## (010) SrLa<sub>2</sub>Ge<sub>2</sub>Si surface (Cmcm)
r2SCAN meta-GGA results
remark: on (010), next to La and Si
activation barrier E<sub>a</sub> for N<sub>2</sub>(ads) dissociation calculated with the r2SCAN functional: 0.45 eV
energy of the N<sub>2</sub> dissociation transition state with the r2SCAN functional: -0.70 eV
r2SCAN final-state (FS) energy of N<sub>2</sub> split into neighbouring adsorbates: -2.73 eV

## (001) ScTiGa<sub>4</sub> surface (I-4m2)
r2SCAN meta-GGA results
remark: on the Sc side of (001), next to Ga and Sc
activation barrier E<sub>a</sub> for N<sub>2</sub>(ads) dissociation calculated with the r2SCAN functional: 0.50 eV
r2SCAN final-state (FS) energy of N<sub>2</sub> split into neighbouring adsorbates: -2.41 eV

## (010) La<sub>2</sub>Ni<sub>2</sub>Se surface (Cmmm)
r2SCAN meta-GGA results
remark: on (010), next to La, Ni and Se
activation barrier E<sub>a</sub> for N<sub>2</sub>(ads) dissociation calculated with the r2SCAN functional: 2.43 eV
E<sub>a</sub>(N<sub>2</sub>(g) dissociative adsorption, r2SCAN): 1.52 eV
r2SCAN final-state (FS) energy of N<sub>2</sub> split into neighbouring adsorbates: 1.06 eV
energy of the N<sub>2</sub> dissociation transition state with the r2SCAN functional: 1.520 eV

## (001) Mn<sub>8</sub>Si<sub>2</sub>B<sub>3</sub> surface (Pmmn)
r2SCAN meta-GGA results
remark: on the Mn side of (001), next to Mn
activation barrier E<sub>a</sub> for N<sub>2</sub>(ads) dissociation calculated with the r2SCAN functional: 0.86 eV
r2SCAN final-state (FS) energy of N<sub>2</sub> split into neighbouring adsorbates: -1.99 eV
energy of the N<sub>2</sub> dissociation transition state with the r2SCAN functional: -0.10 eV

## (10-10) ZrNb<sub>2</sub>N<sub>3</sub> surface (P6<sub>3</sub>/mmc)
r2SCAN meta-GGA results
remark: on (10−10), next to Nb
activation barrier E<sub>a</sub> for N<sub>2</sub>(ads) dissociation calculated with the r2SCAN functional: 0.90 eV
r2SCAN final-state (FS) energy of N<sub>2</sub> split into neighbouring adsorbates: -1.95 eV

## (001) Ba<sub>2</sub>EuZn<sub>2</sub> surface (I4/mmm)
r2SCAN meta-GGA results
remark: on (001), next to Ba, Eu and Zn
activation barrier E<sub>a</sub> for N<sub>2</sub>(ads) dissociation calculated with the r2SCAN functional: 0.49 eV
energy of the N<sub>2</sub> dissociation transition state with the r2SCAN functional: -0.34 eV
r2SCAN final-state (FS) energy of N<sub>2</sub> split into neighbouring adsorbates: -1.82 eV

## (111) TaWB<sub>2</sub> surface (Amm2)
r2SCAN meta-GGA results
remark: on the TaB side of (111), next to B, Ta and W
activation barrier E<sub>a</sub> for N<sub>2</sub>(ads) dissociation calculated with the r2SCAN functional: 0.84 eV
r2SCAN final-state (FS) energy of N<sub>2</sub> split into neighbouring adsorbates: -0.38 eV

## (001) Mo<sub>2</sub>Mn<sub>6</sub>Si<sub>2</sub>B<sub>3</sub> surface (Pmmn)
r2SCAN meta-GGA results
remark: on the Mn side of (001), next to Mn and Mo
activation barrier E<sub>a</sub> for N<sub>2</sub>(ads) dissociation calculated with the r2SCAN functional: 0.65 eV
r2SCAN final-state (FS) energy of N<sub>2</sub> split into neighbouring adsorbates: -2.71 eV

## ScRu3Al2 (P-3m1), (11-20) surface
r2SCAN meta-GGA results
remark: on (11−20), next to Ru and Sc
activation barrier E<sub>a</sub> for N<sub>2</sub>(ads) dissociation calculated with the r2SCAN functional: 1.46 eV
energy of the N<sub>2</sub> dissociation transition state with the r2SCAN functional: -0.36 eV
r2SCAN final-state (FS) energy of N<sub>2</sub> split into neighbouring adsorbates: -2.24 eV

## (10-3) TmZrGa<sub>4</sub> surface (C2/m)
r2SCAN meta-GGA results
remark: on (10−3), next to Ga, Tm and Zr
activation barrier E<sub>a</sub> for N<sub>2</sub>(ads) dissociation calculated with the r2SCAN functional: 1.25 eV
E<sub>a</sub>(N<sub>2</sub>(g) dissociative adsorption, r2SCAN): 0.42 eV
r2SCAN final-state (FS) energy of N<sub>2</sub> split into neighbouring adsorbates: -1.39 eV
energy of the N<sub>2</sub> dissociation transition state with the r2SCAN functional: 0.42 eV

## Y3Ru4Al12 (P63/mmc), (10-10) surface
r2SCAN meta-GGA results
remark: on the YAl2 side of (10−10), next to Ru and Y
activation barrier E<sub>a</sub> for N<sub>2</sub>(ads) dissociation calculated with the r2SCAN functional: 1.50 eV
E<sub>a</sub>(N<sub>2</sub>(g) dissociative adsorption, r2SCAN): 0.12 eV
energy of the N<sub>2</sub> dissociation transition state with the r2SCAN functional: 0.12 eV